Simulation summary

PBEsol predicts that HfTa<sub>2</sub>Nb<sub>3</sub>C<sub>6</sub> (space group #8) (-3% biaxial strain in the (100) plane) has a DOS within ~0.4 eV of E<sub>F</sub> of 0.316 states/eV per atom, a strain energy E<sub>s</sub> of 41.50 meV/atom and an average in-plane stress (tensile positive) of -20.56 GPa.

PBE predicts that SnWO<sub>5</sub> (space group #51) (-0.8% biaxial strain in the (001) plane) has a DOS within ~0.4 eV of E<sub>F</sub> of 0.148 states/eV per atom.

rev-vdW-DF2 predicts that Li<sub>7</sub>Ge<sub>2</sub> (space group #65) (on the lattice of Li7Sn2) has a DOS within ~0.4 eV of E<sub>F</sub> of 0.212 states/eV per atom.

BLYP predicts that Mo7CrN8 (space group P3m1) (+3.6% biaxial strain in the (0001) plane) (remark: doubtful: the average over energy may be far from the value at the Fermi level itself, and can even change the other way) has a DOS within ~0.4 eV of E<sub>F</sub> of 0.460 states/eV per atom.

PBEsol gives MnSb (space group #194) (started as Pnma) a DOS within ~0.4 eV of E<sub>F</sub> of 0.819 states/eV per atom, a spin polarization near the Fermi level of -30.04 %, a largest local magnetic moment (spin contribution) of 2.910 μ_B and a ΔE relative to P63/mmc of 1.47 meV/atom. In experiments on MnSb (P63/mmc), the ordered moment is 3.3 μB (NiAs type, powder, for Mn, 293 K, magnetic form factor extrapolated to zero scattering vector, neutron diffraction).

PBEsol gives C14 ScFe<sub>2</sub> (space group #194) (-2% biaxial strain in the (10-10) plane) a DOS within ~0.4 eV of E<sub>F</sub> of 0.975 states/eV per atom, a spin polarization near the Fermi level of 1.62 %, a largest local magnetic moment (spin contribution) of 1.381 μ_B, a strain energy E<sub>s</sub> of 9.368 meV/atom and an average in-plane stress (tensile positive) of -5.584 GPa.

rev-vdW-DF2 predicts that Sn<sub>4</sub>Ta<sub>4</sub>C<sub>5</sub>Ge<sub>3</sub> (space group #156) has a DOS within ~0.4 eV of E<sub>F</sub> of 0.553 states/eV per atom.

RPBE gives Al<sub>3</sub>B<sub>4</sub>N<sub>6</sub>P (space group #44) a DOS within ~0.4 eV of E<sub>F</sub> of 0.075 states/eV per atom.